DFT results

At the r²SCAN on HSE06 geometries level, a fluorine-on-oxygen substitution adjacent to a lanthanum-on-zirconium substitution in HfZrO4 (Pc) (polar orthorhombic phase, Hf and Zr in alternate (001) planes, charge -1, spin 1/2, on the O site with 1 Hf and 2 Zr at a mean 2.11 Å, about C1 symmetry, nucleus: O with 2 Hf at 2.13 to 2.19 Å and 2 Zr at 2.14 to 2.17 Å, 2.17 Å from the atom with the most spin) (remark: this charge is never the stable one; in a test radical the isotropic part was over 25% off the all-electron value) shows an isotropic ¹⁷O hyperfine coupling a of -6.70 MHz and an axial ¹⁷O hyperfine coupling b (A∥ = a + 2b) of -6.35 MHz.

At the PBEsol on HSE06 geometries level, Ag on Zn's site next to N on O's site in wurtzite ZnO (P63mc) (charge -1, spin 1/2, about C3v symmetry, nucleus: O with 4 Zn at 1.95 to 1.99 Å, 3.29 Å from the atom with the most spin, mean of 6 alike) shows an isotropic ¹⁷O hyperfine coupling a of 1.75 MHz, an axial ¹⁷O hyperfine coupling b (A∥ = a + 2b) of -0.22 MHz, a quadrupole coupling eQVzz/h of ¹⁷O of -0.35 MHz and a net spin on the atom (in its Voronoi cell) of -0.001 electrons.

At the PBEsol on HSE06 geometries level, a silicon-on-zirconium substitution adjacent to a strontium-on-zirconium substitution in monoclinic ZrO2 (P2_1/c) (charge -1, spin 1/2, about C1 symmetry, nucleus: O with 1 Si at 1.69 Å, 1 Zr at 2.18 Å and 1 Sr at 2.56 Å, 2.11 Å from the atom with the most spin) (remark: this charge is never the stable one) shows an isotropic ¹⁷O hyperfine coupling a of -65.3 MHz, an axial ¹⁷O hyperfine coupling b (A∥ = a + 2b) of -50.8 MHz, a quadrupole coupling eQVzz/h of ¹⁷O of 5.39 MHz and a net spin on the atom (in its Voronoi cell) of 0.319 electrons.

According to DD-PBE0 on HSE06 geometries, a carbon-on-oxygen substitution adjacent to a copper interstitial defect in quartz (SiO2) (P3_221) (charge +2, spin 1/2, about C1 symmetry, nucleus: O with 2 Si at 1.58 to 1.64 Å, 2.81 Å from the atom with the most spin) (remark: may be spin-contaminated) has an isotropic ¹⁷O hyperfine coupling a of -10.9 MHz, an axial ¹⁷O hyperfine coupling b (A∥ = a + 2b) of -6.00 MHz, a quadrupole coupling eQVzz/h of ¹⁷O of -5.40 MHz and a net spin on the atom (in its Voronoi cell) of 0.035 electrons.

According to r²SCAN on HSE06 geometries, N on O's site next to a vacancy of Mg in MgO (Fm-3m) (charge 0, spin 1/2, about Cs symmetry, nucleus: O with 6 Mg at 1.96 to 2.16 Å, 3.24 Å from the atom with the most spin) (remark: this charge is never the stable one; in a test radical the isotropic part was over 25% off the all-electron value) has an isotropic ¹⁷O hyperfine coupling a of -4.31 MHz and an axial ¹⁷O hyperfine coupling b (A∥ = a + 2b) of -2.37 MHz.

According to HSE06, Ba on Hf's site in monoclinic HfO2 (P21/c) (charge -1, spin 1/2, about C1 symmetry, nucleus: O with 1 O at 2.04 Å and 4 Hf at 2.12 to 2.75 Å, with the most spin) (remark: this charge is never the stable one) has an isotropic ¹⁷O hyperfine coupling a of -84.9 MHz, an axial ¹⁷O hyperfine coupling b (A∥ = a + 2b) of -86.2 MHz, a quadrupole coupling eQVzz/h of ¹⁷O of -7.52 MHz, a field-gradient asymmetry η of 0.12, a net spin on the atom (in its Voronoi cell) of 0.524 electrons and a net s spin on the atom (in its PAW sphere) of 0.014 electrons.

At the DD-PBE0 on HSE06 geometries level, a germanium-on-aluminum substitution adjacent to an oxygen-on-nitrogen substitution in w-AlN (charge +1, spin 1/2, about Cs symmetry, nucleus: O with 3 Al at 1.83 to 1.84 Å, part of the defect, 2.48 Å from the atom with the most spin) (remark: this charge is never the stable one) shows an isotropic ¹⁷O hyperfine coupling a of -152 MHz, an axial ¹⁷O hyperfine coupling b (A∥ = a + 2b) of -23.3 MHz, a quadrupole coupling eQVzz/h of ¹⁷O of 2.49 MHz and a net spin on the atom (in its Voronoi cell) of 0.165 electrons.

At the r²SCAN on HSE06 geometries level, a manganese-on-titanium substitution in anatase TiO2 (charge +1, spin 2, about Cs symmetry, nucleus: O with 1 Mn at 1.84 Å and 2 Ti at 1.95 to 1.99 Å, 1.84 Å from the atom with the most spin) (remark: a lower, rearranged state exists; a state with opposed spins is lower; the ground state is unsure; in a test radical the isotropic part was over 25% off the all-electron value) shows an isotropic ¹⁷O hyperfine coupling a of -0.24 MHz and an axial ¹⁷O hyperfine coupling b (A∥ = a + 2b) of 2.44 MHz.

At the HSE06 level, a hafnium-on-lanthanum substitution adjacent to an oxygen-site vacancy in hexagonal La2O3 (P-3m1) (charge -2, spin 3/2, on the O site with 4 La at a mean 2.39 Å, about C3v symmetry, nucleus: O with 5 La at 2.42 to 2.80 Å, 5.28 Å from the atom with the most spin, mean of 3 alike) (remark: the ground state is unsure) shows an isotropic ¹⁷O hyperfine coupling a of 1.03 MHz, an axial ¹⁷O hyperfine coupling b (A∥ = a + 2b) of 0.15 MHz, a quadrupole coupling eQVzz/h of ¹⁷O of 1.09 MHz, a field-gradient asymmetry η of 0.17, a net spin on the atom (in its Voronoi cell) of -0.005 electrons and a net p spin on the atom (in its PAW sphere) of -0.003 electrons.

According to PBEsol on HSE06 geometries, a ruthenium-on-titanium substitution in tetragonal SrTiO3 (I4/mcm) (charge +2, spin 1, about C1 symmetry, nucleus: O with 1 Ru at 1.86 Å, 1 Ti at 2.16 Å and 2 Sr at 2.70 to 2.74 Å, 1.86 Å from the atom with the most spin, mean of 2 alike) (remark: some of the distortion may be the host's own) has an isotropic ¹⁷O hyperfine coupling a of -1.29 MHz, an axial ¹⁷O hyperfine coupling b (A∥ = a + 2b) of -9.68 MHz, a quadrupole coupling eQVzz/h of ¹⁷O of 2.66 MHz and a net spin on the atom (in its Voronoi cell) of 0.112 electrons.

At the DD-PBE0 on HSE06 geometries level, a boron-on-silicon substitution adjacent to an oxygen-site vacancy in HfSiO4 (I4_1/amd) (charge 0, spin 1/2, about Cs symmetry, nucleus: O with 1 B at 1.39 Å and 2 Hf at 2.25 Å, 4.42 Å from the atom with the most spin) shows an isotropic ¹⁷O hyperfine coupling a of -7.56 MHz, an axial ¹⁷O hyperfine coupling b (A∥ = a + 2b) of -3.36 MHz, a quadrupole coupling eQVzz/h of ¹⁷O of 5.38 MHz and a net spin on the atom (in its Voronoi cell) of 0.041 electrons.

At the DD-PBE0 on HSE06 geometries level, a hydrogen interstitial defect adjacent to a hydrogen interstitial defect in α-quartz GeO2 (P3_121) (charge +1, spin 1/2, about C1 symmetry, nucleus: O with 2 Ge at 1.75 to 1.79 Å, 1.79 Å from the atom with the most spin) (remark: this charge is never the stable one) shows an isotropic ¹⁷O hyperfine coupling a of -64.5 MHz, an axial ¹⁷O hyperfine coupling b (A∥ = a + 2b) of -33.5 MHz, a quadrupole coupling eQVzz/h of ¹⁷O of 6.40 MHz and a net spin on the atom (in its Voronoi cell) of 0.187 electrons.

According to DD-PBE0 on HSE06 geometries, a vanadium-on-yttrium substitution in cubic Y2O3 (Ia-3) (charge -1, spin 3/2, on the Y site with 6 O at a mean 2.28 Å, about S6 symmetry, nucleus: O with 3 Y at 2.22 to 2.28 Å and 1 V at 2.27 Å, 2.27 Å from the atom with the most spin, mean of 6 alike) has an isotropic ¹⁷O hyperfine coupling a of 1.20 MHz, an axial ¹⁷O hyperfine coupling b (A∥ = a + 2b) of 0.67 MHz, a quadrupole coupling eQVzz/h of ¹⁷O of -1.74 MHz and a net spin on the atom (in its Voronoi cell) of 0.033 electrons.

According to PBEsol on HSE06 geometries, interstitial Au in alpha-Al2O3 (R-3c) (charge 0, spin 1/2, about C1 symmetry, nucleus: O with 3 Al at 1.82 to 1.99 Å and 1 Au at 2.13 Å, 2.13 Å from the atom with the most spin) (remark: this charge is never the stable one) has an isotropic ¹⁷O hyperfine coupling a of -97.5 MHz, an axial ¹⁷O hyperfine coupling b (A∥ = a + 2b) of -21.3 MHz, a quadrupole coupling eQVzz/h of ¹⁷O of 2.56 MHz and a net spin on the atom (in its Voronoi cell) of 0.127 electrons.

At the PBEsol on HSE06 geometries level, Fe on Ga's site next to Li on Ga's site in β-Ga2O3 (C2/m) (charge 0, spin 5/2, on the Ga site with 4 O at a mean 1.84 Å and the Ga site with 6 O at a mean 2.00 Å, about C1 symmetry, nucleus: O with 1 Fe at 1.73 Å, 1 Ga at 1.87 Å and 1 Li at 1.96 Å, 1.73 Å from the atom with the most spin) (remark: not a gapped ground state in this method) shows an isotropic ¹⁷O hyperfine coupling a of -3.90 MHz, an axial ¹⁷O hyperfine coupling b (A∥ = a + 2b) of 5.59 MHz, a quadrupole coupling eQVzz/h of ¹⁷O of -5.00 MHz and a net spin on the atom (in its Voronoi cell) of 0.260 electrons.

According to PBEsol on HSE06 geometries, an indium-on-tin substitution adjacent to an indium-on-tin substitution in rutile SnO2 (charge 0, spin 1, about Cs symmetry, nucleus: O with 1 Sn at 2.13 Å and 2 In at 2.23 to 2.25 Å, with the most spin) (remark: not a gapped ground state in this method) has an isotropic ¹⁷O hyperfine coupling a of -10.1 MHz, an axial ¹⁷O hyperfine coupling b (A∥ = a + 2b) of -41.1 MHz, a quadrupole coupling eQVzz/h of ¹⁷O of -6.12 MHz and a net spin on the atom (in its Voronoi cell) of 0.578 electrons.